Calculated properties

Within LDA, Si₅C₂Ge₃ [Cm] is found to have a density of states within about 0.2 eV of the Fermi energy of 0.089 states/eV per atom.

Within HSE12, NbZr₃Ga₂ [Fmm2] (remark: doubtful: the average over energy may be far from the value at the Fermi level itself, and can even change the other way) is found to have a density of states within about 0.2 eV of the Fermi energy of 0.559 states/eV per atom.

Within vdW-DF-cx, Y₂TeSe₃ [P4̄m2] is found to have a density of states within about 0.2 eV of the Fermi energy of 0.165 states/eV per atom.

CuInNO [Pmc2₁] was studied in PBEsol, where its density of states within about 0.2 eV of the Fermi energy equals 0.561 states/eV per atom.

Within r2SCAN, SnSi2 [Imma] (-1.5% biaxial strain in the (001) plane) is found to have a density of states within about 0.2 eV of the Fermi energy of 0.110 states/eV per atom, an E_strained − E_unstrained of 4.350 meV atom⁻¹ and a mean in-plane normal stress in the tension-positive convention of -1.874 GPa.

Mo₃Si₂ [P4/mbm] (lattice fixed to that of Nb₃Si₂) was studied in LDA (remark: doubtful: the average over energy may be far from the value at the Fermi level itself, and can even change the other way), where its density of states within about 0.2 eV of the Fermi energy equals 0.721 states/eV per atom.

Within PBEsol, SrCa₃Ge₄ [Cm] (ε_[100] = +2%, uniaxial) is found to have a density of states within about 0.2 eV of the Fermi energy of 0.436 states/eV per atom, an E_strained − E_unstrained of 2.666 meV atom⁻¹ and a uniaxial stress σ (positive in tension) of 1.599 GPa.

Within MS-PBEl, LaIr3Ge2 [P6/mmm] is found to have a density of states within about 0.2 eV of the Fermi energy of 0.330 states/eV per atom.